Relaxed structures from a DFT study of an adlayer of iPr-amd on Al-terminated Ni2Al3(10-11)

They can include metastable forms and reference structures, such as a clean host or a free molecule. Learned potentials proposed many of the starting structures, and made any amorphous part.

A slab (Al96C24H51N6Ni48), relaxed in rev-vdW-DF2 with the first 80 atoms held:
225
Lattice="14.4624 0 0 -5.5086 13.3723 0 0 0 30" pbc="T T F"
Al 3.022 0.398 6
Al 11.372 2.069 6
Al 5.26 3.741 6
Al -0.852 5.412 6
Al 7.498 7.084 6
Al 1.386 8.755 6
Al 9.737 10.427 6
Al 3.625 12.099 6
Al 5.679 1.039 6.107
Al 8.526 1.554 6.054
Al -0.432 2.711 6.107
Al 2.414 3.226 6.054
Al 7.918 4.382 6.107
Al 10.764 4.897 6.054
Al 1.806 6.054 6.107
Al 4.652 6.569 6.054
Al 10.156 7.725 6.107
Al -1.46 8.24 6.054
Al 4.044 9.397 6.107
Al 6.891 9.912 6.054
Al -2.068 11.068 6.107
Al 0.779 11.583 6.054
Al 6.283 12.74 6.107
Al -5.333 13.255 6.054
Ni 1.365 1.507 7.418
Ni 9.716 3.178 7.418
Ni 3.604 4.85 7.418
Ni -2.508 6.521 7.418
Ni 5.842 8.193 7.418
Ni -0.27 9.864 7.418
Ni 8.081 11.536 7.418
Ni 1.969 13.207 7.418
Ni 10.133 0.478 7.528
Ni 4.022 2.149 7.528
Ni 12.372 3.821 7.528
Ni 6.26 5.492 7.528
Ni 0.148 7.164 7.528
Ni 8.498 8.835 7.528
Ni 2.386 10.507 7.528
Ni -3.725 12.178 7.528
Al 5.819 0.945 8.839
Al -0.292 2.617 8.839
Al 8.058 4.288 8.839
Al 1.946 5.96 8.839
Al 10.296 7.631 8.839
Al 4.184 9.303 8.839
Al -1.928 10.974 8.839
Al 6.423 12.646 8.839
Al 2.973 0.43 8.892
Al 8.477 1.587 8.946
Al 11.324 2.102 8.892
Al 2.365 3.258 8.946
Al 5.212 3.773 8.892
Al 10.716 4.929 8.946
Al -0.9 5.445 8.892
Al 4.604 6.601 8.946
Al 7.45 7.116 8.892
Al -1.508 8.273 8.946
Al 1.338 8.788 8.892
Al 6.843 9.944 8.946
Al 9.689 10.459 8.892
Al 0.73 11.616 8.946
Al 3.577 12.131 8.892
Al -5.381 13.287 8.946
Ni 10.275 0.383 10.257
Ni 4.163 2.054 10.257
Ni 12.514 3.726 10.257
Ni 6.402 5.397 10.257
Ni 0.29 7.069 10.257
Ni 8.64 8.74 10.257
Ni 2.529 10.412 10.257
Ni -3.583 12.083 10.257
Ni 12.932 1.025 10.366
Ni 6.82 2.696 10.366
Ni 0.708 4.368 10.366
Ni 9.058 6.04 10.366
Ni 2.946 7.711 10.366
Ni -3.166 9.383 10.366
Ni 5.185 11.054 10.366
Ni -0.927 12.726 10.366
Al 2.496 3.192 11.643
Al 6.963 9.845 11.646
Al -5.256 13.21 11.634
Al 2.923 0.457 11.731
Al 8.588 1.506 11.656
Al 11.261 2.123 11.744
Al -0.342 2.668 11.746
Al 8.021 4.303 11.745
Al 10.854 4.832 11.698
Al -0.958 5.489 11.722
Al 1.896 5.99 11.748
Al 4.736 6.501 11.685
Al 7.392 7.144 11.73
Al -1.389 8.198 11.663
Al 1.286 8.826 11.745
Al 4.151 9.318 11.714
Al 9.64 10.506 11.73
Al -1.963 10.996 11.748
Al 0.873 11.529 11.707
Al 3.531 12.174 11.738
Al 6.395 12.667 11.7
Al 5.767 0.979 11.774
Al 5.17 3.805 11.751
Al 10.248 7.668 11.755
Ni 13.113 0.913 13.174
Ni 1.278 1.558 13.231
Ni 0.916 4.268 13.244
Ni 9.234 5.941 13.198
Ni 3.099 7.581 13.187
Ni 5.373 10.945 13.173
Ni -0.737 12.614 13.238
Ni 6.989 2.541 13.267
Ni 9.655 3.266 13.315
Ni 3.537 4.938 13.255
Ni -2.615 6.558 13.265
Ni 5.726 8.215 13.274
Ni -2.997 9.23 13.268
Ni -0.339 9.958 13.312
Ni 7.973 11.599 13.254
Ni 1.869 13.252 13.297
Al 3.024 0.391 14.385
Al 8.86 1.343 14.4
Al 11.471 2.179 14.402
Al 2.716 3.041 14.391
Al 5.283 3.765 14.412
Al -0.894 5.343 14.361
Al 7.468 7.035 14.37
Al -1.142 8.021 14.417
Al 1.418 8.794 14.399
Al 3.994 9.429 14.444
Al 7.133 9.713 14.419
Al 9.71 10.39 14.382
Al 3.606 12.034 14.388
Al 6.166 12.842 14.445
Al -5.078 13.073 14.419
Al -0.41 2.712 14.534
Al 7.855 4.416 14.495
Al -2.147 11.11 14.498
Al 5.699 0.985 14.721
Al 10.848 4.871 14.71
Al 1.849 6.063 14.653
Al 4.738 6.488 14.682
Al 10.173 7.666 14.673
Al 0.92 11.524 14.731
H 10.564 3.072 16.534
H 0.398 4.966 16.452
H 6.289 7.461 16.511
H -3.835 9.466 16.466
H 4.114 2.068 16.558
N 10.548 5.107 16.647
N 2.193 5.922 16.599
N 4.405 6.688 16.616
N 10.428 7.443 16.624
H 2.238 10.208 16.618
N 5.515 0.592 16.678
N 1.027 11.852 16.681
H 4.874 9.314 17.124
H 3.839 11.787 17.147
H 8.308 3.709 17.218
C 1.029 5.312 17.297
C 3.298 6.293 17.268
C 10.494 6.282 17.298
C 5.572 7.273 17.334
C 10.529 8.759 17.315
C 0.491 12.897 17.333
C 4.613 1.542 17.393
H 6.037 3.165 17.439
C 10.47 3.801 17.362
H -0.052 7.178 17.404
H 8.389 9.062 17.36
C 1.881 10.879 17.421
H 2.039 3.415 17.464
H -1.785 8.61 17.55
H -2.371 13.335 17.688
H 12.593 3.7 17.764
H 6.458 5.352 17.806
C 5.305 8.667 17.906
H 0.201 9.611 17.947
C 9.095 3.481 17.957
C 0.125 6.299 18.041
C 9.252 9.22 18.025
C 3.159 11.526 17.977
C 5.359 2.651 18.137
C 1.337 4.021 18.056
C -2.649 8.998 18.112
C 3.457 0.897 18.176
H 2.592 1.575 18.167
H 9.041 2.403 18.181
H 0.412 3.435 18.173
H -0.846 5.815 18.229
H 6.252 9.124 18.234
H -2.506 10.084 18.232
H 9.324 10.301 18.227
C 11.649 3.461 18.278
C 6.34 6.338 18.276
H 7.348 6.754 18.432
C 1.156 9.932 18.387
H 11.645 2.376 18.469
H 4.633 3.391 18.507
H 1.778 9.032 18.523
H 2.985 12.453 18.54
H 3.69 10.824 18.636
C 3.315 6.225 18.78
C 10.547 6.297 18.81
H 4.618 8.681 18.764
C 0.387 12.834 18.845
H 8.852 4.025 18.882
H 5.956 2.305 18.994
H 0.517 6.645 19.009
H 9.053 8.717 18.983
H 1.765 4.172 19.057
H 3.785 5.285 19.104
H 11.594 6.265 19.146
H -2.642 8.546 19.113
H -0.477 12.215 19.128
H 3.686 0.684 19.228
H 11.631 3.972 19.25
H 10.038 5.433 19.237
H 2.313 6.264 19.204
H 3.895 7.041 19.213
H 10.091 7.196 19.224
H 5.774 0.448 19.292
H 5.878 6.209 19.263
H 1.27 12.376 19.288
H 0.955 10.349 19.383

A slab (Al96C24H51N6Ni48), relaxed in rev-vdW-DF2 with the first 80 atoms held:
225
Lattice="14.4624 0 0 -5.5086 13.3723 0 0 0 30" pbc="T T F"
Al 3.022 0.398 6
Al 11.372 2.069 6
Al 5.26 3.741 6
Al -0.852 5.412 6
Al 7.498 7.084 6
Al 1.386 8.755 6
Al 9.737 10.427 6
Al 3.625 12.099 6
Al 5.679 1.039 6.107
Al 8.526 1.554 6.054
Al -0.432 2.711 6.107
Al 2.414 3.226 6.054
Al 7.918 4.382 6.107
Al 10.764 4.897 6.054
Al 1.806 6.054 6.107
Al 4.652 6.569 6.054
Al 10.156 7.725 6.107
Al -1.46 8.24 6.054
Al 4.044 9.397 6.107
Al 6.891 9.912 6.054
Al -2.068 11.068 6.107
Al 0.779 11.583 6.054
Al 6.283 12.74 6.107
Al -5.333 13.255 6.054
Ni 1.365 1.507 7.418
Ni 9.716 3.178 7.418
Ni 3.604 4.85 7.418
Ni -2.508 6.521 7.418
Ni 5.842 8.193 7.418
Ni -0.27 9.864 7.418
Ni 8.081 11.536 7.418
Ni 1.969 13.207 7.418
Ni 10.133 0.478 7.528
Ni 4.022 2.149 7.528
Ni 12.372 3.821 7.528
Ni 6.26 5.492 7.528
Ni 0.148 7.164 7.528
Ni 8.498 8.835 7.528
Ni 2.386 10.507 7.528
Ni -3.725 12.178 7.528
Al 5.819 0.945 8.839
Al -0.292 2.617 8.839
Al 8.058 4.288 8.839
Al 1.946 5.96 8.839
Al 10.296 7.631 8.839
Al 4.184 9.303 8.839
Al -1.928 10.974 8.839
Al 6.423 12.646 8.839
Al 2.973 0.43 8.892
Al 8.477 1.587 8.946
Al 11.324 2.102 8.892
Al 2.365 3.258 8.946
Al 5.212 3.773 8.892
Al 10.716 4.929 8.946
Al -0.9 5.445 8.892
Al 4.604 6.601 8.946
Al 7.45 7.116 8.892
Al -1.508 8.273 8.946
Al 1.338 8.788 8.892
Al 6.843 9.944 8.946
Al 9.689 10.459 8.892
Al 0.73 11.616 8.946
Al 3.577 12.131 8.892
Al -5.381 13.287 8.946
Ni 10.275 0.383 10.257
Ni 4.163 2.054 10.257
Ni 12.514 3.726 10.257
Ni 6.402 5.397 10.257
Ni 0.29 7.069 10.257
Ni 8.64 8.74 10.257
Ni 2.529 10.412 10.257
Ni -3.583 12.083 10.257
Ni 12.932 1.025 10.366
Ni 6.82 2.696 10.366
Ni 0.708 4.368 10.366
Ni 9.058 6.04 10.366
Ni 2.946 7.711 10.366
Ni -3.166 9.383 10.366
Ni 5.185 11.054 10.366
Ni -0.927 12.726 10.366
Al 2.492 3.191 11.636
Al -5.256 13.208 11.633
Al 2.923 0.456 11.735
Al 8.591 1.509 11.656
Al 11.264 2.123 11.743
Al -0.341 2.665 11.739
Al 5.164 3.809 11.737
Al 10.853 4.832 11.696
Al -0.959 5.489 11.717
Al 1.896 5.991 11.746
Al 4.736 6.506 11.686
Al 7.395 7.144 11.735
Al -1.391 8.198 11.661
Al 4.143 9.323 11.727
Al 6.961 9.842 11.652
Al 9.638 10.505 11.731
Al -1.962 10.995 11.747
Al 0.872 11.527 11.712
Al 3.529 12.177 11.736
Al 6.395 12.664 11.7
Al 5.77 0.979 11.766
Al 8.015 4.308 11.751
Al 10.248 7.668 11.757
Al 1.285 8.825 11.753
Ni 13.11 0.908 13.172
Ni 1.275 1.556 13.227
Ni 0.917 4.264 13.24
Ni 9.237 5.937 13.202
Ni 3.095 7.586 13.192
Ni 5.368 10.944 13.18
Ni -0.746 12.623 13.231
Ni 6.989 2.549 13.255
Ni 9.659 3.262 13.309
Ni 3.534 4.943 13.25
Ni -2.612 6.555 13.26
Ni 5.726 8.21 13.279
Ni -2.994 9.226 13.274
Ni -0.339 9.966 13.321
Ni 7.968 11.593 13.256
Ni 1.861 13.258 13.298
Al 3.014 0.386 14.392
Al 8.855 1.342 14.402
Al 11.466 2.169 14.401
Al 2.737 3.033 14.368
Al 5.3 3.8 14.387
Al -0.895 5.336 14.352
Al 7.462 7.021 14.379
Al -1.123 8.01 14.408
Al 1.432 8.825 14.413
Al 7.125 9.71 14.436
Al 9.703 10.38 14.384
Al 3.585 12.021 14.386
Al 6.156 12.839 14.444
Al -5.08 13.068 14.416
Al -0.416 2.71 14.515
Al 7.88 4.401 14.513
Al 4.014 9.418 14.475
Al -2.155 11.114 14.492
Al 1.834 6.064 14.643
Al 5.678 1.021 14.694
Al 10.861 4.862 14.707
Al 4.721 6.49 14.692
Al 10.182 7.656 14.674
Al 0.888 11.558 14.749
H 4.103 2.163 16.51
H 10.386 3.07 16.525
H 0.246 5.182 16.461
H 6.146 7.66 16.512
H 10.399 9.466 16.479
N 10.563 5.096 16.648
N 2.142 5.93 16.59
N 4.357 6.688 16.624
N 10.43 7.432 16.622
N 5.508 0.696 16.656
H 2.096 10.222 16.681
N 0.98 11.936 16.696
H 1.532 3.305 17.086
H -1.813 8.891 17.137
H 3.861 11.583 17.142
C 0.954 5.376 17.294
C 3.233 6.331 17.266
C 10.487 6.269 17.297
C 5.504 7.312 17.344
C 10.498 8.745 17.317
C 0.487 13.013 17.329
C 4.616 1.669 17.356
H 6.071 3.269 17.36
H 12.618 3.496 17.399
C 10.476 3.789 17.362
H 6.708 5.521 17.43
H 4.453 9.194 17.527
C 1.799 10.952 17.458
H 8.326 3.934 17.626
H 3.12 0.118 17.688
H 0.113 7.327 17.711
H 8.375 8.843 17.711
C 1.196 3.987 17.886
C -2.589 9.081 17.897
C 3.124 11.555 17.962
C 5.349 2.814 18.056
C 11.763 3.364 18.078
C 6.394 6.328 18.108
C 5.173 8.598 18.107
H 0.051 9.834 18.104
H -2.555 10.155 18.146
C 3.473 1.044 18.17
H 2.626 1.743 18.188
C 9.2 3.552 18.176
C 0.175 6.342 18.195
C 9.315 9.1 18.223
H 6.089 9.202 18.214
H 11.699 2.291 18.324
H 9.062 2.466 18.304
H 0.258 3.582 18.296
H 4.62 3.593 18.333
H -0.853 5.961 18.307
H 3.025 12.588 18.322
H 7.298 6.858 18.444
H 9.314 10.189 18.39
C 1.043 10.103 18.491
H 1.603 9.167 18.644
H 1.95 3.963 18.684
C 10.415 6.282 18.808
C 3.171 6.436 18.776
H -2.318 8.516 18.801
H 3.55 10.948 18.775
C 0.451 13.024 18.845
H 5.894 2.523 18.967
H 11.965 3.907 19.012
H 5.926 5.873 18.992
H 9.362 6.292 19.129
H 2.728 7.402 19.062
H 4.766 8.438 19.115
H 5.856 0.661 19.24
H 3.729 0.821 19.214
H 9.208 4.005 19.177
H 10.888 5.402 19.244
H 2.55 5.653 19.212
H 4.159 6.373 19.23
H 0.596 6.468 19.201
H 10.896 7.166 19.228
H 9.33 8.611 19.206
H -0.396 12.422 19.204
H 1.358 12.593 19.27
H 0.919 10.573 19.474

A slab (Al96C24H51N6Ni48), relaxed in rev-vdW-DF2 with the first 80 atoms held:
225
Lattice="14.4624 0 0 -5.5086 13.3723 0 0 0 30" pbc="T T F"
Al 3.022 0.398 6
Al 11.372 2.069 6
Al 5.26 3.741 6
Al -0.852 5.412 6
Al 7.498 7.084 6
Al 1.386 8.755 6
Al 9.737 10.427 6
Al 3.625 12.099 6
Al 5.679 1.039 6.107
Al 8.526 1.554 6.054
Al -0.432 2.711 6.107
Al 2.414 3.226 6.054
Al 7.918 4.382 6.107
Al 10.764 4.897 6.054
Al 1.806 6.054 6.107
Al 4.652 6.569 6.054
Al 10.156 7.725 6.107
Al -1.46 8.24 6.054
Al 4.044 9.397 6.107
Al 6.891 9.912 6.054
Al -2.068 11.068 6.107
Al 0.779 11.583 6.054
Al 6.283 12.74 6.107
Al -5.333 13.255 6.054
Ni 1.365 1.507 7.418
Ni 9.716 3.178 7.418
Ni 3.604 4.85 7.418
Ni -2.508 6.521 7.418
Ni 5.842 8.193 7.418
Ni -0.27 9.864 7.418
Ni 8.081 11.536 7.418
Ni 1.969 13.207 7.418
Ni 10.133 0.478 7.528
Ni 4.022 2.149 7.528
Ni 12.372 3.821 7.528
Ni 6.26 5.492 7.528
Ni 0.148 7.164 7.528
Ni 8.498 8.835 7.528
Ni 2.386 10.507 7.528
Ni -3.725 12.178 7.528
Al 5.819 0.945 8.839
Al -0.292 2.617 8.839
Al 8.058 4.288 8.839
Al 1.946 5.96 8.839
Al 10.296 7.631 8.839
Al 4.184 9.303 8.839
Al -1.928 10.974 8.839
Al 6.423 12.646 8.839
Al 2.973 0.43 8.892
Al 8.477 1.587 8.946
Al 11.324 2.102 8.892
Al 2.365 3.258 8.946
Al 5.212 3.773 8.892
Al 10.716 4.929 8.946
Al -0.9 5.445 8.892
Al 4.604 6.601 8.946
Al 7.45 7.116 8.892
Al -1.508 8.273 8.946
Al 1.338 8.788 8.892
Al 6.843 9.944 8.946
Al 9.689 10.459 8.892
Al 0.73 11.616 8.946
Al 3.577 12.131 8.892
Al -5.381 13.287 8.946
Ni 10.275 0.383 10.257
Ni 4.163 2.054 10.257
Ni 12.514 3.726 10.257
Ni 6.402 5.397 10.257
Ni 0.29 7.069 10.257
Ni 8.64 8.74 10.257
Ni 2.529 10.412 10.257
Ni -3.583 12.083 10.257
Ni 12.932 1.025 10.366
Ni 6.82 2.696 10.366
Ni 0.708 4.368 10.366
Ni 9.058 6.04 10.366
Ni 2.946 7.711 10.366
Ni -3.166 9.383 10.366
Ni 5.185 11.054 10.366
Ni -0.927 12.726 10.366
Al 8.6 1.506 11.628
Al 2.493 3.188 11.614
Al 10.839 4.842 11.635
Al 4.738 6.522 11.637
Al 0.841 11.524 11.644
Al 2.927 0.474 11.741
Al 5.786 0.951 11.718
Al -0.331 2.646 11.734
Al 8.038 4.303 11.725
Al -0.954 5.488 11.723
Al 10.276 7.662 11.707
Al -1.364 8.195 11.68
Al 1.288 8.823 11.725
Al 6.976 9.837 11.694
Al 9.63 10.493 11.742
Al 6.405 12.649 11.706
Al -5.267 13.197 11.669
Al 11.278 2.117 11.812
Al 5.19 3.79 11.788
Al 1.903 5.994 11.754
Al 7.412 7.133 11.768
Al 4.138 9.326 11.752
Al -1.983 11.02 11.769
Al 3.54 12.164 11.779
Ni 13.069 0.959 13.241
Ni 1.262 1.546 13.242
Ni 7.002 2.571 13.197
Ni 0.915 4.214 13.218
Ni 9.248 5.935 13.182
Ni -2.567 6.645 13.249
Ni 3.158 7.592 13.23
Ni -2.981 9.306 13.203
Ni 5.328 10.909 13.205
Ni 9.654 3.239 13.312
Ni 3.56 4.892 13.265
Ni 5.789 8.272 13.267
Ni -0.374 9.874 13.263
Ni 7.951 11.556 13.286
Ni -0.753 12.551 13.281
Ni 1.862 13.251 13.25
Al 8.835 1.322 14.345
Al 2.797 2.945 14.315
Al 11.118 4.747 14.349
Al 2.943 0.25 14.402
Al 5.559 1.094 14.446
Al -0.775 5.494 14.363
Al 4.989 6.381 14.382
Al 10.099 7.794 14.446
Al 1.342 8.645 14.365
Al 9.742 10.44 14.395
Al 1.089 11.322 14.384
Al 6.153 12.804 14.406
Al -5.175 13.096 14.449
Al 5.327 3.74 14.523
Al 7.882 4.449 14.478
Al 1.822 6.028 14.52
Al 7.561 7.156 14.459
Al 3.611 12.043 14.483
Al -0.441 2.753 14.585
Al 11.412 2.11 14.666
Al -1.366 8.171 14.689
Al 4.088 9.348 14.669
Al 6.97 9.852 14.709
Al -1.979 10.971 14.748
H 1.515 2.641 16.252
H -2.476 6.502 16.415
H 2.904 7.795 16.41
H 9.633 2.074 16.549
N -0.497 2.588 16.54
N 11.662 2.245 16.641
N -1.74 8.388 16.604
N 4.452 9.109 16.594
N 6.594 10.046 16.641
H 8.512 10.739 16.597
N -1.575 10.713 16.689
H -1.608 12.757 16.708
H 0.783 12.125 16.843
H 7.198 12.722 17.035
C 0.855 2.656 17.147
H 10.048 4.349 17.213
H 1.048 4.815 17.18
H 1.079 0.507 17.344
C 12.842 2.4 17.26
C -2.203 7.141 17.275
C 3.406 8.288 17.266
C -1.565 9.521 17.305
C 5.502 9.592 17.277
H 1.937 9.882 17.261
C 10.367 2.215 17.37
H 10.207 7.81 17.442
C 7.739 10.639 17.384
C -1.318 11.974 17.438
H -0.142 6.523 17.613
H 4.785 6.635 17.627
H 10.357 0.078 17.729
C 0.158 12.248 17.744
C 1.236 3.963 17.848
C 1.301 1.421 17.917
H -1.352 5.259 17.902
C 2.285 9.087 17.938
C 7.505 12.07 17.87
H 2.393 1.481 18.031
C 9.966 3.561 17.979
C -1.14 6.332 18.031
H 2.318 3.935 18.059
C 3.919 7.115 18.112
C 10.963 7.309 18.065
H 1.435 8.413 18.133
H 0.273 13.292 18.076
H 3.119 6.361 18.182
H 8.32 8.69 18.173
C 10.128 1.004 18.278
H 8.914 3.52 18.302
H 10.571 6.317 18.335
H 8.448 12.467 18.281
H -3.255 11.962 18.447
H 9.06 0.974 18.549
C 8.395 9.751 18.451
H 9.465 10.006 18.509
H 0.574 11.596 18.526
C -2.209 12.232 18.66
H 6.738 12.15 18.654
C 12.925 2.332 18.769
H 10.571 3.865 18.846
H 0.714 4.142 18.798
C -1.324 9.423 18.796
C 5.451 9.621 18.79
H 0.863 1.33 18.921
H 2.57 9.55 18.895
H -2.175 13.304 18.891
H 11.087 7.879 18.996
H 13.032 1.283 19.087
H -1.12 6.529 19.115
H 4.2 7.39 19.137
H -0.979 8.426 19.064
H -0.557 10.135 19.111
H 10.709 1.019 19.21
H 12.025 2.727 19.242
H -0.681 2.889 19.153
H 5.992 8.765 19.216
H 4.423 9.591 19.151
H 5.914 10.531 19.178
H -2.236 9.637 19.371
H 7.972 9.883 19.456
H -1.885 11.707 19.565

A slab (Al96C24H51N6Ni48), relaxed in rev-vdW-DF2 with the first 80 atoms held:
225
Lattice="14.4624 0 0 -5.5086 13.3723 0 0 0 30" pbc="T T F"
Al 3.022 0.398 6
Al 11.372 2.069 6
Al 5.26 3.741 6
Al -0.852 5.412 6
Al 7.498 7.084 6
Al 1.386 8.755 6
Al 9.737 10.427 6
Al 3.625 12.099 6
Al 5.679 1.039 6.107
Al 8.526 1.554 6.054
Al -0.432 2.711 6.107
Al 2.414 3.226 6.054
Al 7.918 4.382 6.107
Al 10.764 4.897 6.054
Al 1.806 6.054 6.107
Al 4.652 6.569 6.054
Al 10.156 7.725 6.107
Al -1.46 8.24 6.054
Al 4.044 9.397 6.107
Al 6.891 9.912 6.054
Al -2.068 11.068 6.107
Al 0.779 11.583 6.054
Al 6.283 12.74 6.107
Al -5.333 13.255 6.054
Ni 1.365 1.507 7.418
Ni 9.716 3.178 7.418
Ni 3.604 4.85 7.418
Ni -2.508 6.521 7.418
Ni 5.842 8.193 7.418
Ni -0.27 9.864 7.418
Ni 8.081 11.536 7.418
Ni 1.969 13.207 7.418
Ni 10.133 0.478 7.528
Ni 4.022 2.149 7.528
Ni 12.372 3.821 7.528
Ni 6.26 5.492 7.528
Ni 0.148 7.164 7.528
Ni 8.498 8.835 7.528
Ni 2.386 10.507 7.528
Ni -3.725 12.178 7.528
Al 5.819 0.945 8.839
Al -0.292 2.617 8.839
Al 8.058 4.288 8.839
Al 1.946 5.96 8.839
Al 10.296 7.631 8.839
Al 4.184 9.303 8.839
Al -1.928 10.974 8.839
Al 6.423 12.646 8.839
Al 2.973 0.43 8.892
Al 8.477 1.587 8.946
Al 11.324 2.102 8.892
Al 2.365 3.258 8.946
Al 5.212 3.773 8.892
Al 10.716 4.929 8.946
Al -0.9 5.445 8.892
Al 4.604 6.601 8.946
Al 7.45 7.116 8.892
Al -1.508 8.273 8.946
Al 1.338 8.788 8.892
Al 6.843 9.944 8.946
Al 9.689 10.459 8.892
Al 0.73 11.616 8.946
Al 3.577 12.131 8.892
Al -5.381 13.287 8.946
Ni 10.275 0.383 10.257
Ni 4.163 2.054 10.257
Ni 12.514 3.726 10.257
Ni 6.402 5.397 10.257
Ni 0.29 7.069 10.257
Ni 8.64 8.74 10.257
Ni 2.529 10.412 10.257
Ni -3.583 12.083 10.257
Ni 12.932 1.025 10.366
Ni 6.82 2.696 10.366
Ni 0.708 4.368 10.366
Ni 9.058 6.04 10.366
Ni 2.946 7.711 10.366
Ni -3.166 9.383 10.366
Ni 5.185 11.054 10.366
Ni -0.927 12.726 10.366
Al 8.616 1.513 11.649
Al -1.396 8.179 11.642
Al 0.851 11.53 11.633
Al 2.93 0.479 11.744
Al 5.791 0.963 11.701
Al 11.277 2.143 11.738
Al 2.48 3.185 11.658
Al 5.153 3.798 11.738
Al 8.031 4.313 11.715
Al 10.858 4.844 11.688
Al -0.949 5.474 11.749
Al 4.738 6.502 11.708
Al 7.393 7.152 11.744
Al 10.25 7.666 11.743
Al 1.295 8.825 11.731
Al 4.152 9.326 11.743
Al 6.955 9.865 11.657
Al 9.623 10.498 11.713
Al -1.993 11.002 11.744
Al 3.515 12.159 11.731
Al -5.239 13.2 11.697
Al -0.326 2.65 11.754
Al 1.894 5.994 11.772
Al 6.37 12.679 11.757
Ni 13.092 0.902 13.205
Ni 6.993 2.564 13.176
Ni 9.23 5.952 13.184
Ni 3.118 7.578 13.234
Ni -2.993 9.231 13.236
Ni -0.349 9.925 13.226
Ni -0.751 12.601 13.175
Ni 1.262 1.529 13.314
Ni 9.652 3.28 13.282
Ni 0.911 4.272 13.271
Ni 3.521 4.925 13.298
Ni -2.622 6.553 13.258
Ni 5.724 8.224 13.309
Ni 5.392 10.955 13.27
Ni 8.008 11.623 13.258
Ni 1.873 13.285 13.255
Al 9.795 10.507 14.346
Al 2.959 0.263 14.401
Al 5.542 1.109 14.446
Al 8.806 1.409 14.428
Al 11.414 2.13 14.385
Al 2.733 2.999 14.405
Al 5.31 3.784 14.389
Al 7.867 4.415 14.445
Al -0.883 5.37 14.409
Al 7.459 7.032 14.397
Al -1.177 8.031 14.39
Al 1.388 8.751 14.385
Al 7.233 9.693 14.398
Al 1.052 11.412 14.414
Al 3.654 12.143 14.384
Al -0.472 2.747 14.518
Al 3.965 9.459 14.485
Al -2.053 11.045 14.527
Al 10.143 7.704 14.638
Al 10.851 4.87 14.696
Al 1.854 6.057 14.717
Al 4.75 6.465 14.731
Al 6.351 12.741 14.673
Al -5.271 13.181 14.711
H -3.902 9.496 16.429
H 1.683 0.967 16.527
H 10.532 3.096 16.54
H 0.213 7.05 16.55
H 4.74 11.878 16.482
N 10.517 5.134 16.625
H 6.447 5.711 16.621
N 10.372 7.471 16.59
N 6.649 12.583 16.622
N 8.857 13.357 16.65
N 4.477 6.253 16.68
N 2.135 6.383 16.676
H 8.26 3.722 17.124
H 6.042 9.966 17.092
H 5.55 3.663 17.189
C 10.446 6.314 17.267
C 3.307 6.363 17.33
C 10.473 8.788 17.279
C 5.454 12.035 17.318
C 7.744 12.974 17.297
C 1.063 0.593 17.364
C 10.413 3.839 17.354
C 5.695 5.82 17.424
C 0.901 6.83 17.386
H -1.848 8.628 17.447
H 8.332 9.076 17.362
H -3.304 12.127 17.409
H 0.035 4.854 17.486
H 0.026 2.481 17.639
H 1.72 8.838 17.621
H 10.141 0.613 17.757
C 9.016 3.552 17.909
H 12.518 3.775 17.863
H 6.291 7.85 17.901
C 5.642 10.625 17.88
C 5.548 4.405 18.007
C -2.687 9.008 18.049
C 9.207 9.254 18.005
C 1.016 8.166 18.139
H 0.038 8.664 18.139
C -3.534 12.966 18.084
C 0.756 1.856 18.177
H 8.946 2.497 18.216
C 0.2 5.711 18.158
H -2.527 10.088 18.196
H 4.662 10.221 18.182
H 9.28 10.34 18.18
C 4.701 12.999 18.24
H 2.927 0.09 18.331
H 1.683 2.442 18.282
C 11.555 3.507 18.319
C 6.323 6.856 18.367
H 3.674 12.625 18.377
H 11.558 2.419 18.491
H -0.786 6.068 18.498
H 7.384 6.594 18.514
H 4.62 4.247 18.571
H 6.392 4.172 18.672
H 6.317 10.561 18.746
H 8.739 4.167 18.777
C 10.491 6.338 18.78
C 3.329 6.529 18.837
C 7.707 13.024 18.809
H 0.75 5.348 19.039
H -2.654 8.529 19.036
H 9.026 8.772 18.977
H -3.949 12.562 19.019
H 12.789 0.61 19.141
H 11.535 6.269 19.122
H 3.563 7.577 19.082
H 0.371 1.661 19.188
H 9.953 5.493 19.213
H 10.063 7.252 19.188
H 1.329 8.071 19.187
H 7.088 12.226 19.222
H 8.704 12.934 19.24
H 5.147 13.121 19.236
H 11.478 3.995 19.3
H 4.099 5.912 19.298
H 2.377 6.272 19.299
H 5.859 6.924 19.36
